pristine Mo(110) after an uptake of 7.2 S atoms nm⁻², recoil ejection of S from the surface, S atom 0.01 Å below the topmost atom, with 4 S-Mo bonds to the surface, 6.345 eV recoil along the outward surface normal, 0.84 nm² cell, 0 K, single trajectory | r2SCAN molecular dynamics | greatest force pulling the S back 4.14 eV/Å | rise of the S at the greatest force 0.70 Å | angle of its flight from the normal (as the S comes clear) 5 degrees | kinetic energy of its lateral motion (as the S comes clear) 0.00 eV | kinetic energy of the slab (as the S comes clear) 0.18 eV | largest displacement in the slab (as the S comes clear) 0.18 Å